| crystal | system | functional | remark | result |
|---|---|---|---|---|
| amorphous SiO$_2$ with 4.1 OH per 100 Å² of surface | reaction [C2H3O2]* + Mo(PhEt)2 → [C2H3O2]Mo(PhEt)* + PhEt (Mo(PhEt)2 = bis(ethylbenzene)molybdenum) at a full inhibitor layer of acetic acid (bound by AcOH + OH* → C2H3O2* + H2O; 3.4 per nm²), less one molecule per cell,, A = 1.45 nm², P = 10 Pa | transition-state theory on optB88-vdW//r²SCAN+rVV10 | not checked against measurements; from a constrained structure, not a true saddle; one patch of a glass that a learned potential made; the constraint may raise the top; the products lie above the transition state; the slab has a lower form; with estimated vibrations | log10 γ (γ = reaction probability per collision) at 250 °C -12.8 |
| amorphous MoO3 with 4.1 OH per nm² (a model of molybdenum's native oxide), carrying the product of Ru(chd)(CO)3 → Ru(chd)(CO)2* + CO | reaction Ru(chd)(CO)2* + H2 → Ru(chd)(CO)2(H2) (which leaves the surface), A = 1.46 nm², P = 10 Pa | transition-state theory on rev-vdW-DF2//r²SCAN+rVV10 | not checked against measurements; a spin crossing wasn't calculated; no saddle was found; one patch of a glass that a learned potential made; the barrier from the intact adsorbed state is unknown; the precursor's own reaction is doubtful | log10 γ (γ = reaction probability per collision) at 250 °C -8.5 |
| bare TiN(100) | reaction [C6H6N]* + Mo(PhEt)2 → [C6H6N]Mo(PhEt)* + PhEt (Mo(PhEt)2 = bis(ethylbenzene)molybdenum) at a full inhibitor layer of aniline (bound by aniline → C6H6N* + ½ H2; 4.5 per nm²), less one molecule per cell,, 1.78 nm² cell, gas at 10 Pa | transition-state theory on rev-vdW-DF2//r²SCAN+rVV10 | not checked against measurements; a higher saddle may lie on the way; a structure isn't fully relaxed; no saddle was found; the products lie above the transition state; with estimated vibrations | log10 γ (γ = reaction probability per collision) at 250 °C -12.8 |
| amorphous Al2O3 with 7.2 OH per nm² | reaction O-H* + SiMe2Cl2 → O-SiMe2Cl* + HCl (SiMe2Cl2 = dichlorodimethylsilane), 1.11 nm² cell, gas at 10 Pa | transition-state theory on optB88-vdW//r²SCAN+rVV10 | r2SCAN+rVV10 missed its lab check on sticking probabilities; a lower path may exist; an adduct forms first, over the path's highest saddle; one patch of a glass that a learned potential made; the slab has a lower form | log10 γ (γ = reaction probability per collision) at 250 °C -3.0 |
| bare (110) face of molybdenum | reaction MoO2Cl2 → MoO2Cl* + Cl* at a full inhibitor layer of iodoethane (bound by EtI → C2H5* + I*; 2.6 per nm²), less one molecule per cell,, A = 1.54 nm², P = 10 Pa | transition-state theory on r²SCAN+rVV10 | not checked against measurements; an upper limit; the inhibitors move aside, over an unknown barrier; with estimated vibrations | log10 γ (γ = reaction probability per collision) at 400 °C 0.0 |